Calculated properties

- bare Ru(0001) surface, reaction Ru(PhEt)(Et-chd) → Ru(PhEt)* + Et-chd* (Ru(PhEt)(Et-chd) = (1-ethyl-1,4-cyclohexadiene)(ethylbenzene)ruthenium) at a full inhibitor layer of ethanol (bound by EtOH → C2H5O* + ½ H2; 5.7 per nm²), lateral cell area: 1.57 nm²: r²SCAN+rVV10 (remark: not checked against measurements; from a constrained structure, not a true saddle; the inhibitors move aside, over an unknown barrier) ΔETS (vs. separated reactants) 4.24 eV, activation barrier from the adsorbed state 5.00 eV, ΔETS, inhibited minus uninhibited surface, each at its best site 6.35 eV